DFT results

At the rev-vdW-DF2 level, WMoN2 (Imm2) shows a density of states within about 0.2 eV of the Fermi energy of 0.529 states/eV per atom and a ⟨v_F⟩ of 5.814 10⁵ m/s. At the revPBE+D3(BJ) level, the S_Sb defect in Al3SbAs2 (Imm2) (1 in 5) (remark: doubtful: it includes the strain energy of another functional's geometry) shows a ΔE_sub of -0.76 eV.